Computed values

[NbOF(OH)4]²⁻ anion in water, octahedrally coordinated, singlet spin state by B3LYP-D4/C-PCM with no outer waters => Nb–F bond length 2.146 Å, niobium–oxo bond distance 1.773 Å, minimum Nb–OH bond distance 2.018 Å, longest Nb–OH bond 2.068 Å